Computed values

Compound, Symmetry, System, Theory, Remark, Result
LaRh6Se8, R-3, "substitutional boron impurity at the selenium site (3-fold site), substitution level 1/16", HSE06, doubtful: it includes the strain energy of another functional's geometry, substitutional energy 2.30 eV
YPd6Zn5, Cmmm, "(010) facet, 6.2 Å thick layer", PBEsol, -, surface energy 1.57 J m-2
BaMnAlIn2, P4/mmm, -, PBEsol, -, Debye characteristic temperature from elastic data 284.0 K
K4BeP2, R-3m, "(11-20) facet, 11.0 Å thick layer", HSE06, -, average nearest-neighbour interatomic distance 2.658 Å; height difference between the highest and lowest nuclei in the film 8.528 Å; shortest interatomic distance d_min 1.984 Å